formula  space group  theory  highest magnetic moment on any atom [μB]  net magnetization [T]  lowest energy among non-FM spin configurations, referenced to FM [meV per magnetic atom]
Ni3AlO6  P2_1/m, monoclinic  r²SCAN  0.89  0.00  -2
Mg4VO5  I4/m  r²SCAN  2.17  0.00  -52